Simulation summary

thermal ALD of Ni2Si on Ni-terminated δ-Ni2Si(100) (axes b < a < c) from Ni(Me-amd)2, then Si2Cl6, then H2 (doses: 10 Pa for 2 s then 100 Pa for 10 s then 100 Pa for 10 s, with 5 s purges, Me-amd: N,N'-dimethylacetamidinate) was studied in a mean-field microkinetic model on rev-vdW-DF2 (worse than guessing on published processes) (remark: this model missed its lab check; growth from the precursor alone may be false; the precursor already loosens a ligand as it lands; the model has no sink for the precursor's carbon, so any that stays limits growth; by-products leave only because the model's crowding weakens their binding; unlimited, CVD-like growth from an endless supply of gas, off the film's composition, with solid C favoured), where its net Ni growth per cycle (100 °C) equals 1300 atoms/nm², its net Si growth per cycle (100 °C) equals 0.040 atoms/nm², its net Ni growth per cycle (200 °C) equals 160000 atoms/nm², its net Si growth per cycle (200 °C) equals 0.72 atoms/nm², its net Ni growth per cycle (300 °C) equals 140000 atoms/nm² and its net Si growth per cycle (300 °C) equals 2.0 atoms/nm².

Within LC-ωPBE-D3(BJ)/SMD//B3LYP-D4, the aqueous cleavage of the Ge-H bond of GeH(GeH3)F-H (a cluster model of germanium) by OH⁻ (3 further explicit waters, etchant at 1 mol/L, associative path) (remark: this method missed its lab check) is found to have a Gibbs energy of the reactant complex relative to the separated reactants (25 °C) of 35.8 kJ/mol, a Gibbs energy of the first intermediate relative to the separated reactants (adduct, 25 °C) of 2.0 kJ/mol, a Gibbs energy of the second intermediate relative to the separated reactants (with the bond broken and a new group on the center, 25 °C) of 100.4 kJ/mol and a Gibbs energy of the product complex relative to the separated reactants (25 °C) of -16.4 kJ/mol.

Within ωB97M-V//r2SCAN+rVV10, acetic acid adsorbed on Si(100)-(2×1), with one H on each dimer atom (coverage 0.85 per nm², reacted: 1 of its O on 1 Si, 1 of its C on 1 Si, inserted into a surface bond, and in the surface 1 Si-Si bond opened) (remark: not checked against measurements; other products may be lower) is found to have a reactive adsorption energy from the gas (negative if exothermic) of -0.82 eV.

Within ωB97M-V/SMD//B3LYP-D4 with no outer waters, the monoanion [GeF(OH)$_4$]⁻ in water solution (trigonal bipyramidal, singlet) is found to have an intrinsic atomic orbital charge on Ge of 1.75 e, an intrinsic atomic orbital charge on the F ligand of -0.67 e, a mean intrinsic atomic orbital charge per hydroxide ligand of -0.52 e and an intrinsic atomic orbital charge on the most positive H of 0.399 e.

one Cl atom replacing one O atom in amorphous In-Zn oxide (In:Zn atomic ratio 1:2) (at an O site originally bonded to Zn at 1.88 Å, In at 2.03 Å, In at 2.05 Å) was studied in HISS (remark: a learned potential made the glass; not checked against measurements; one site in one model; the ion has left its site, so it's more like an interstitial near a neutral vacancy; includes a lasting rearrangement of the glass), where its transition level below conduction band (+1/-1) equals -0.24 eV.

the transition state of the gas-phase reaction Si(CH3)2(N(CH3)2)2 + SiH3OH → Si(CH3)2(OSiH3)(N(CH3)2) + HN(CH3)2 (singlet path; second reactant: a molecular model of a lone silanol, in its smallest model; surface modeled: silica) was studied in ωB97X-D3(BJ), where its Si-N distance (breaking bond) equals 1.90 Å, its Si-N Mayer bond order (breaking bond) equals 0.74, its H-O distance (breaking bond) equals 1.52 Å, its H-O Mayer bond order (breaking bond) equals 0.20, its Si-O distance (forming bond) equals 2.38 Å and its Si-O Mayer bond order (forming bond) equals 0.28.

Within r2SCAN+rVV10, one CH4 molecule in a-SiBCN (8 at.% H, Si$_{28}$B$_{24}$N$_{54}$C$_8$H$_{10}$ supercell) (at one cell's lowest site, centred 3.06 Å from the nearest atom of the undisturbed glass, closest contact H to B 2.61 Å, at rest) (remark: the glass is a bond-switching model; bonds of the glass change; for the intact gas, which may also react with the glass; counted from a lower form of the glass) is found to have a Bader charge of the molecule of -0.01 e, a longest bond length in the molecule of 1.093 Å, a largest displacement of an atom of the glass of 0.76 Å and a strain energy of the glass of 0.01 eV.

Within r2SCAN, InAs (space group F-43m) doped with 6.6×10²⁰ cm⁻³ Se occupying 3.7% of the As sublattice (periodic array of neutral dopants, at the undoped r2SCAN+rVV10 lattice, no spin-orbit coupling) (remark: the same calculation in HSE06 missed its lab check) is found to have a calculated change in the band gap (undoped host with as many electrons in jellium) of -0.009 eV.

vapor-phase Cu(CO) splitting into one copper atom and CO was studied in CCSD(T)//ωB97X-D3(BJ) (remark: not checked against measurements), where its bond dissociation energy at 0 K equals 0.43 eV.

Within HSE06, an O atom (bonded to 2 Si at 1.58 to 1.81 Å with an angle of 139°; 0.0 Å from the defect's centre; 4.0 Å into the amorphous SiO2 from the interface) at an O dangling bond (backed by one Si) (charge -1; 4.0 Å into the amorphous SiO2 from the interface) in a stack of SiO$_2$ on (001)-oriented Si (remark: one small model of the interface) is found to have an intrinsic-atomic-orbital (IAO) charge of O (ground state) of -0.94 e.

Within PBEsol ΔSCF on r2SCAN+rVV10 geometries, an F atom (in F4Mo; bonded to Mo) of reacted MoF6 (split into F4Mo (on W) and 2 × F (on W)) on adsorbate-free W (110) facet (coverage 0.88 per nm²) (remark: its lab check passed, but had no case like this; other products may be lower) is found to have a core-level F 1s binding energy (from the Fermi level, calibrated to one measured line) of 683.78 eV.

Within HSE06-D3//r2SCAN+rVV10, SiMe3Cl adsorbed on a free monolayer of MoS2 (coverage 0.72 per nm², intact) (remark: not checked against measurements) is found to have an adsorption energy (negative if bound) of -0.57 eV.

Within HSE06, an O vacancy (charge +1; the missing O was bonded to 3 Ga; nearest metals Ga at 1.7 Å, Ga at 2.3 Å, Ga at 3.1 Å, Ga at 3.3 Å and Ga at 3.6 Å) in Ga$_2$O$_3$ with an amorphous structure (remark: not checked against measurements; a learned potential made the glass) is found to have an energy relative to the mean of the two neighbouring charge states (positive if this form is never stable) of 0.83 eV.

C54 TiSi2(001) with one adsorbed N atom per cell (157 Å² surface cell, with a the shortest axis and c the longest) was studied in r2SCAN (remark: not checked against measurements; the bare face reconstructs in this cell), where its fraction of reflected electrons that keep their in-plane wavevector equals 0.68 and its fraction of electrons reflected into another band equals 0.30.

Within r2SCAN+rVV10, a supported Co_3 cluster on a single layer of WSe$_2$ (remark: this method missed its lab check; reactions weren't searched for, so a lower one may exist) is found to have an energy of a form that breaks surface bonds, relative to the lowest intact form of -2.95 eV.

Within r2SCAN, Ga on Zr's site next to a vacancy of O in monoclinic ZrO2 (P21/c) (charge -1, on the O site with 3 Zr at 2.05 to 2.16 Å) (remark: such values missed their lab check) is found to have an initial-state O 1s binding-energy shift from the perfect crystal (one atom 3.0 Å from the defect's centre, the higher in value of 2 sorts there) of 0.15 eV, an initial-state O 1s binding-energy shift from the perfect crystal (mean over 2 atoms 3.1 Å from the defect's centre) of -0.07 eV, an initial-state O 1s binding-energy shift from the perfect crystal (one atom 3.6 Å from the defect's centre) of -0.08 eV, an initial-state O 1s binding-energy shift from the perfect crystal (one atom 3.7 Å from the defect's centre) of -0.73 eV, an initial-state O 1s binding-energy shift from the perfect crystal (one atom 3.8 Å from the defect's centre, the lower in value of 2 sorts there) of -0.85 eV and an initial-state O 1s binding-energy shift from the perfect crystal (one atom 3.8 Å from the defect's centre, the higher in value of 2 sorts there) of -0.18 eV.

P21/c HfO$_2$ with 3.12% of the cations replaced by Sr, charge-balanced by O vacancies at 1.56% site concentration (clamped to the polar phase's (111) plane at +3% biaxial strain, in its own lowest orientation, one quasi-random Hf31SrO63 cell) was studied in PBEsol (remark: not checked against measurements), where its energy relative to the polar Pca21 film equals -49.9 meV per formula unit.

Within scalar-relativistic r2SCAN, an isolated system of one neutral germanium atom and one neutral barium atom (lowest electronic state found, relative to the separate atoms) (remark: not checked against measurements) is found to have an interaction energy (1.3 Å apart) of 62.11 eV, an interaction energy (1.4 Å apart) of 41.95 eV, an interaction energy (1.5 Å apart) of 28.06 eV, an interaction energy (1.6 Å apart) of 18.50 eV, an interaction energy (1.8 Å apart) of 7.431 eV and an interaction energy (2 Å apart) of 2.277 eV.

Within HSE06 ΔSCF on r2SCAN geometries, Al$_{\mathrm{i}}$ in wurtzite aluminium nitride (charge -1, atom: Al with 1 N at 1.80 Å and 5 Al at 2.18 to 2.59 Å, part of the defect) (remark: such values missed their lab check, which had only other elements) is found to have a core-level Al 2p binding-energy shift (relative to the perfect crystal) of -2.92 eV.

An In atom (bonded to 5 O; to 6 O without the defect; 2.63 Å from the defect) at interstitial H (charge +1; as a hydroxyl; nearest metals In at 2.6 Å, In at 2.7 Å, In at 2.8 Å, In at 2.9 Å and In at 3.0 Å) in amorphous oxide of In and Ga in the atomic ratio 3:1 was studied in HSE06 on r2SCAN geometries (remark: such values missed their lab check, which had only other elements; a learned potential made the glass; includes a lasting rearrangement of the glass), where its quadrupole coupling C_Q of ¹¹⁵In equals 235 MHz.

gaseous TiCl3(SMe)⁺ (doublet, cation of: trichloro(methanethiolato)titanium) was studied in ωB97X-D3(BJ), where its Hirshfeld charge on the Ti atom equals 0.49 e, its Hirshfeld charge on each Cl atom equals -0.01 e, its Hirshfeld charge on the methanethiolato ligand equals 0.52 e, its Hirshfeld spin population on the Ti atom equals 0.01, its Hirshfeld spin population on each Cl atom equals 0.03 and its Hirshfeld spin population on the methanethiolato ligand equals 0.94.

F on O's site in HfSiO4 (I41/amd) (charge 0, spin 1/2, about Cs symmetry, nucleus: O with 1 Si at 1.61 Å and 2 Hf at 2.17 Å, 1.61 Å from the atom with the most spin) was studied in r2SCAN on HSE06 geometries (remark: this charge is never the stable one; in a test radical the isotropic part was over 25% off the all-electron value), where its isotropic ¹⁷O hyperfine coupling a equals -68.0 MHz and its axial ¹⁷O hyperfine coupling b (A∥ = a + 2b) equals -9.18 MHz.

Within r2SCAN+rVV10, a loss peak (mostly the bend of NH bonded to two Si) in the infrared difference spectrum (after less before, reacting groups only, field normal to the surface, 20 cm-1 line width) of the step N-H* + Hf(OMe)4 → N-Hf(OMe)3* + MeOH on β-Si3N4(0001) with 6.0 NH2 and 6.0 NH per nm² (1.5 nm² cell) (remark: such values missed their lab check in r2SCAN+rVV10; the product may have lower forms) is found to have a harmonic wavenumber of 1229 cm-1.

Within RPBE ΔSCF on r2SCAN+rVV10 geometries, a surface O atom (bonded to Ru, and to C of the adsorbate; 0.8 Å above the adsorbate-free surface's top heavy atom) beside reacted PhSH (split into C6H5S (on O and Ru) and H (on Ru)) on (0001) face of ruthenium with 25% of its hcp hollows filled by oxygen in a 2×2 superstructure (coverage 0.99 per nm²) (remark: its lab check passed, but had no case like this; other products may be lower) is found to have a core-level O 1s binding energy (from the Fermi level, calibrated to one measured line) of 529.75 eV.